* RbI3 (Pnma), Rb-site Cs, substituted fraction x = 1/8: r²SCAN energy of substitution -0.19 eV